Simulation summary

* B4 S1 Zr3 (space group R-3m, #166): DFT-r2SCAN density ρ 6.00 g/cm3, decomposition energy (negative if stable) 85 meV atom⁻¹, cohesive energy 6.78 eV/atom, total density of states (TDOS) at EF 0.19 per eV per atom
* Mg3Ga2Te4 (magnesium gallium telluride) (space group I41/amd, #141): r2SCAN+rVV10 with independent particles and HSE06's gap, where absorption reaches 1 per μm (remark: 0.57 eV above the gap) optical absorption edge taken at α = 1 μm⁻¹ 1.22 eV
* RbAu (space group Fm-3m): DFT-HSE06 calculated band gap 2.6 eV
* Rh3Cu2Al5 (space group R-3m): DFT-r2SCAN magnetization M 0.0 Bohr magnetons per atom
* Cs4CdTe3 (cesium cadmium telluride) (space group P42/mnm, #136): r2SCAN+rVV10 B0 15 GPa
* Al1 La1 O6 Si1 Sr1 (space group F-43m, #216): DFT-HSE06 calculated minimum vertical gap between the valence and conduction bands 5.94 eV, calculated fundamental gap including spin–orbit effects 5.94 eV, density ρ 6.09 g/cm3, decomposition energy (negative if stable) 123 meV atom⁻¹
* Ge1 Mo1 Si1 (space group P4/nmm, #129): DFT-r2SCAN density ρ 7.66 g/cm3, decomposition energy (negative if stable) 41 meV atom⁻¹, cohesive energy 5.00 eV/atom, total density of states (TDOS) at EF 0.08 per eV per atom
* Cd3 Ge1 Li2 S1 Se2 Te3 (space group Cm, #8): r2SCAN+rVV10 volume 29 Å³/atom
* Ca3Ta2Nb4O12 (calcium tantalum niobium oxide) (space group Pmm2, #25): DFT-PBEsol B0 168 GPa
* Na2TaNbO4 (space group Pmma): DFT-r2SCAN magnetization M 0.0 Bohr magnetons per atom
* SrGa2O4 (strontium gallium oxide) (space group Pmmn, #59): DFT-HSE06 calculated minimum vertical gap between the valence and conduction bands 4.86 eV, calculated fundamental gap including spin–orbit effects 4.75 eV; vs observed: SrGa2O4 (phase not stated): optical gap 4.7 eV (optical absorption)
* Ti3V2O9 (titanium vanadium oxide) (space group C2/c, #15): r2SCAN+U, at 300 K with vibrations r2SCAN+U volume at 300 K including vibrational effects 10.49 Å³/atom
* Gd3 P1 S3 (space group Pm-3m, #221): DFT-r2SCAN calculated band gap 0.6 eV
* MgWC2 (magnesium tungsten carbide) (space group R-3m, #166): DFT-r2SCAN net transport spin polarization along the majority-spin direction 0.00 %, smallest principal value of the plasma frequency tensor 3.93 eV, largest plasma energy ħω_p along any direction 4.22 eV, resistivity × mean free path (ρλ) 18.3 10⁻¹⁶ Ω m², minimum ρλ over the transport axes 17.7 10⁻¹⁶ Ω m², product of bulk resistivity and mean free path along the least favourable axis 19.6 10⁻¹⁶ Ω m²
* Ba3Al6Si2O16 (space group C2), (010) surface: DFT-PBEsol (remark: may be polar) surface energy σ 1.3 J/m2
* ordered InAs0.25P0.75 (space group P-43m, #215): strained cells' stresses (r2SCAN+rVV10) longitudinal elastic constant supplied to AMSET 111 GPa
* Mg7CrS8 (magnesium chromium sulfide) (space group I4/mmm, #139): DFT-r2SCAN B0 80 GPa
* (001) ordered Hf0.5Ti0.5N surface (space group I41/amd, #141): DFT-PBEsol surface energy σ 1.6 J/m2
* zinc-blende MnSe (space group F-43m): r2SCAN+rVV10 magnetization M 0.0 Bohr magnetons per atom
* As4 Cu1 Ga1 Si2 (space group I-42m, #121), temperature: 300: Boltzmann equation in r2SCAN direction-averaged lattice contribution to the thermal conductivity at 300 K from Boltzmann transport theory at the r2SCAN level 31.19 W/(m·K), lowest principal lattice thermal conductivity at 300 K from the phonon Boltzmann equation with r2SCAN force constants 25.00 W/(m·K), κL,max/κL,min at 300 K (r2SCAN, BTE) 1.37, mean relative spectral width of the phonon modes at 300 K from Boltzmann transport theory at the r²SCAN level 0.46 %, wave-like tunneling fraction of the lattice thermal conductivity at 300 K from the Boltzmann transport equation with r2SCAN 0.35 %
* YAuH2 (yttrium gold hydride) (space group P4/nmm, #129): DFT-PBEsol density ρ 9.82 g/cm3, decomposition energy (negative if stable) 76 meV atom⁻¹, total density of states (TDOS) at EF 0.43 per eV per atom
* (10-10) intermetallic V3W surface (space group R-3m, #166): DFT-PBEsol surface energy σ 3.2 J/m2
* TiP (titanium phosphide) (space group P63/mmc, #194): DFT-r2SCAN density ρ 4.23 g/cm3, decomposition energy (negative if stable) -178 meV atom⁻¹, cohesive energy 5.35 eV/atom, total density of states (TDOS) at EF 0.39 per eV per atom; vs observed: density 4.08 g/cm³ (crystal or theoretical maximum density)
* TlPbF3 (space group R3m), (11-20) surface: r2SCAN+rVV10 surface energy σ 0.2 J/m2